Simulation summary

crystal & space group & system & theory & remark & result \\
\hline
gas-phase dissociative ionization e⁻ + TiCp(OMe)2 → TiCp(OMe)⁺ + OCH3 + 2 e⁻ & - & - & ωB97M-V//ωB97X-D3(BJ) & not checked against measurements & thermodynamic threshold energy at 0 K 10.28 eV \\
gas-phase reaction SnH3(NiPr2) → SnH3(NHiPr) + propene & - & - & transition-state theory on ωB97M(2)//PBE0-D3(BJ) & not checked against measurements & log10 k∞ (s⁻¹) at 200 °C -15.4; log10 k∞ (s⁻¹) at 300 °C -10.3; log10 k∞ (s⁻¹) at 400 °C -6.8 \\
the reaction cyclo[CH2CHCHCH2CHCHCHCH]* → cyclo[CH2CHCHCHCHCHCHCH]* + H* on Cu(111) & - & - & harmonic transition-state theory on rev-vdW-DF2 & this method missed its lab check on barriers & log₁₀ of the forward rate constant kf (s⁻¹) at 200 °C 7.4; log₁₀ of the forward rate constant kf (s⁻¹) at 300 °C 8.6; log₁₀ of the forward rate constant kf (s⁻¹) at 400 °C 9.4; log10 of the reverse rate constant in s⁻¹ at 300 °C, per site at unit coverages 6.2; log₁₀ of the surface reaction probability per collision from the gas phase at 300 °C -2.1 \\
fluorinated wurtzite ZnO (101̄0) surface with an F coverage of 11.9 nm⁻² & - & reaction Zn* + 2 F* + 2 HNMe2(g) → Zn vacancy + Zn(NMe2)2(g) + 2 HF(g) at a top Zn atom (originally bonded to 4 F and 1 O), simulation cell with a 1.34 nm² cross-section parallel to the surface & RPBE//r²SCAN+rVV10 & r2SCAN+rVV10 missed its lab check on which materials etch; the last uptake includes an O atom's return to its site; the surface is metastable, as it has a lower form & overall ΔE per removed atom 2.77 eV \\
intermediate in the aqueous cleavage of the In-O bond of In(OH)2(H2O)-OIn(OH)2(H2O) (a cluster model of In2O3) by HF with H3O⁺ & - & 3 further explicit waters, etchant at 1 mol/L, its parts already together, a path on which the metal first binds the new group; at this point: with the bond whole and a new group other than water on the metal & B3LYP-D4/C-PCM & - & In–O distance to the leaving group 2.168 Å; In–F distance to the incoming group 2.054 Å; ∠(new ligand–central atom–leaving group) 97 ° \\
SiC & P63mc & In on Si's site at the double Shockley stacking fault (6,2) on (0001), 4H polytype, Zhdanov numbers counted towards the Si face, charge -1 & HSE06 on r²SCAN geometries (VASP) & not checked against measurements; uncertain by about 0.01 eV from the potential step across the fault & segregation energy (on the site nearest the fault plane, negative if bound, from the bulk's hexagonal site, from the side of the polar fault on which the guest's energy is lower) 0.223 eV; segregation energy (on the lowest site near the fault, negative if bound, from the bulk's hexagonal site, from the side of the polar fault on which the guest's energy is lower) 0.080 eV \\
gas-phase reaction Ti(OMe)4 → TiH(OMe)3 + HCHO & - & - & CCSD(T)//PBE0-D3(BJ) & not checked against measurements & 298 K reaction enthalpy 229.0 kJ/mol \\
homogeneous gas-phase protolytic reaction between InF₃ and N₂H₄ producing In(NH₂NH)F₂ and HF & - & - & collision-limit rate theory on r²SCAN-D4//ωB97X-D3(BJ) & the same calculation in ωB97M-V missed its lab check on rates; no saddle was found, and the real rate may be far lower; the pair may be trapped as a complex & common logarithm of an upper bound on the second-order rate coefficient in cm³ molecule⁻¹ s⁻¹ at 100 °C in the infinite-pressure limit -14.0; common logarithm of an upper bound on the second-order rate coefficient in cm³ molecule⁻¹ s⁻¹ at 200 °C in the infinite-pressure limit -13.0; common logarithm of an upper bound on the second-order rate coefficient in cm³ molecule⁻¹ s⁻¹ at 300 °C in the infinite-pressure limit -12.3; common logarithm of an upper bound on the second-order rate coefficient in cm³ molecule⁻¹ s⁻¹ at 400 °C in the infinite-pressure limit -11.8 \\
perovskite-type SrTiO₃ in which lanthanum replaces 1 of the strontium atoms and aluminum replaces 1 of the titanium atoms in 4 formula units & - & most stable configuration considered, (001) epilayer with 0% biaxial strain, P1 symmetry, pseudocubic axes ordered so that a ≤ b, one domain, fixed cell, 0 K & LDA & the same calculation in r2SCAN+rVV10 missed its lab check; for one orientation of the dopants; the cell is polar, so this may be a frozen ferroelectric's response; r2SCAN+rVV10 missed a lab check of how strain shifts anatase's soft mode; omits the quantum motion that keeps real SrTiO3 non-polar & induced out-of-plane polarisation at a field of 1 MV/cm, in the softer sense 4.73 μC/cm²; out-of-plane energy storage density at 1 MV/cm (softer polarity) 2.36 J/cm³ \\
(1̄11)-oriented monoclinic HfO₂ after surface hydroxylation (2.3 × 10¹⁴ terminal and 2.3 × 10¹⁴ bridging OH groups/cm²) & - & O atom (bonded to C and Si, and to Hf of the surface; one of 2 alike) of intact adsorbed Si(nPr)(OMe)3, coverage 0.76 × 10¹⁴ cm⁻² & HSE06 ΔSCF on r²SCAN+rVV10 geometries & not checked against measurements & core-level O 1s binding-energy shift (relative to O bonded to C and Si in gaseous Si(nPr)(OMe)3) -0.82 eV \\
2×1-reconstructed clean Si(001) & - & reaction Si2H6(g) → Si2H5* + H* (dissociative adsorption; Si2H5 goes to the Ga atom and H to the Si atom) at the two atoms of one dimer (bare Si and bare Ga), cell cross-section 2.36 nm² parallel to the surface & r²SCAN+rVV10 & this method missed its lab check on barriers; one fragment hasn't reached its own site; other bonds change too & reverse barrier 0.61 eV \\
initially bare monoclinic ZrO2(-111), after replacing 3.0 O per nm² by 2 Br each & - & reaction O(surface) + 2 HBr(g) → 2 Br(surface) + H2O(g), 1.33 nm² cell & rev-vdW-DF2//r²SCAN+rVV10 & not checked against measurements & mean ΔE_rxn from zero up to this coverage -1.60 eV; average reaction energy from 1.5 per nm² to this coverage -1.15 eV \\
CHOH adsorbed on Ni/Si-terminated NiSi(111) & - & - & r²SCAN+rVV10//rev-vdW-DF2 & the same calculation in rev-vdW-DF2 missed its lab check & ΔEf (vs. CH₄(g), H₂O(g), H₂(g)) 1.16 eV \\
Ru(0001)-p(2×2)-O (θ = 1/4, hcp sites) & - & surface Ru atom (bonded to H, O and 9 Ru, and to C of the adsorbate; 1.1 Å below the adsorbate-free surface's top heavy atom) beside the adsorbed product of the step Ru(EtCp)2 → C14H17Ru* + H* (Ru(EtCp)2 dissociates at a C-H bond of an ethyl's CH3), coverage 0.99 × 10¹⁴ cm⁻² & RPBE ΔSCF on r²SCAN+rVV10 geometries & its lab check passed, but had no case like this; the product may have lower forms & Ru 3d5/2 XPS peak position on a Fermi-referenced binding-energy scale calibrated with one measured line 280.14 eV; Ru 3d5/2 binding energy shift relative to the substrate peak 0.14 eV \\
parallel bilayer of WSi2N4 on MoSi2N4 in AbBcBbA BcCaCcB stacking & - & sites labeled bottom to top, uppercase for anions and lowercase for cations, strained to the same lattice parameter & HSE06 on r²SCAN+rVV10 geometries & not checked against measurements & Ev(Γ) vs. top-surface vacuum level -5.560 eV; VBM weight on layer 1 from the bottom 6 %; VBM weight on layer 2 from the bottom 94 %; conduction band edge at K with respect to the vacuum level above the slab -3.373 eV; layer-resolved CBM weight (layer 1, numbered bottom to top) 100 %; layer-resolved CBM weight (layer 2, numbered bottom to top) 0.00 % \\
reaction Ru(dmbd)* → Ru* + dmbd* on Ru/Si-terminated CsCl-type RuSi(110) & - & dmbd: 2,3-dimethylbutadiene & rev-vdW-DF2 & the barrier may be too low, as DFT didn't follow the whole path; DFT didn't follow the whole path; the saddle is mainly another motion than the bond's breaking & TS Ru···C distance (bond cleavage) 3.38 Å; imaginary frequency of the transition state (magnitude, rigid slab) 33 1/cm; net adsorbate charge at the transition state from Bader analysis -0.81 e; ZPE difference between transition state and initial state -0.08 eV \\
Ni(tmeda) adsorbed on Ni-terminated δ-Ni2Si(100) (axes b < a < c) & - & tmeda: tetramethylethylenediamine & rev-vdW-DF2 & - & net Bader charge of the adsorbate 0.17 e; change in work function due to adsorption of one adsorbate per 1.05 nm² -1.71 eV; highest harmonic wavenumber of the adsorbate 3051 1/cm \\
ordered Sc₀.₁₂₅Al₀.₈₇₅N & Cm & interstitial W, alloy with an ordered atomic arrangement & DD-RSH-CAM & a lower state may be missing; a further charge may be stable; this method missed its lab check & upper limit of the stable charge-state range 6 e; lowest stable charge state 0.00 e \\
gallium zinc oxide (amorphous, 2 Ga per 1 Zn) & - & Zn atom (bonded to 4 O; 3.85 Å from the defect) at an O vacancy holding one H (charge -1; as H on metal; the missing O was bonded to 2 Ga and 2 Zn; nearest metals Ga at 1.1 Å, Ga at 1.7 Å, Zn at 2.5 Å, Ga at 3.2 Å and Zn at 3.4 Å) & r2SCAN & such values missed their lab check; a learned potential made the glass; metals trap two of the electrons, and in HSE06 such forms are almost never as stable as charge +1; includes a lasting rearrangement of the glass & electric quadrupole interaction constant C_Q(⁶⁷Zn) 37.7 MHz; EFG asymmetry parameter η 0.36 \\
adsorbate-free Al(111) & - & C atom (in C2H5Zn; bonded to 2 H, C and Zn) of reacted ZnEt2 (split into C2H5Zn (on Al) and C2H5 (on Al)), coverage 0.91 × 10¹⁴ cm⁻² & RPBE ΔSCF on r²SCAN+rVV10 geometries & its lab check passed, but had no case like this; other products may be lower & C 1s XPS peak position on a Fermi-referenced binding-energy scale calibrated with one measured line 283.42 eV \\
amorphous Al₂O₃ capped with amorphous ZrO₂ & - & Zr atom (bonded to 5 O at 2.04 to 2.48 Å; 2.5 Å from the defect's centre; 2.0 Å into the amorphous ZrO2 from the interface) at an O vacancy (charge 0; 3.1 Å into the amorphous ZrO2 from the interface) in a stack & HSE06 & one small model of the interface; includes a wider rearrangement of the stack & q_IAO(Zr) in the ground state 1.14 e \\
gaseous C(OH)2 & - & name: dihydroxocarbon & ωB97M-V without VV10//ωB97X-D3(BJ) & - & net dipole moment 0.58 D \\
β-Si₃N₄(0001) surface bearing 6.0 NH₂ and 6.0 NH per nm², with adsorbed W(CO)₆ & - & molecularly adsorbed at 0.67 per nm² & r²SCAN+rVV10 & at best metastable, as a reacted form is lower in r2SCAN+rVV10 & shortest nonbonded O···H distance between adsorbate O and surface H 2.45 Å \\
amorphous SiO₂ with 4.1 OH/nm² & - & reaction [C2H3O2]* + Zr(NMe2)4 → NMe2* + [C2H3O2]Zr(NMe2)3 (Zr(NMe2)4 = tetrakis(dimethylamido)zirconium) at a full inhibitor layer of acetic acid (bound by AcOH + OH* → C2H3O2* + H2O; 3.4 per nm²), less one molecule per cell,, cell footprint 1.45 nm² & optB88-vdW//r²SCAN+rVV10 & not checked against measurements; an unconfirmed saddle; one patch of a glass that a learned potential made; the slab has a lower form & apparent barrier (transition state vs. separated reactants) -0.95 eV; activation barrier relative to the adsorbed state 0.24 eV \\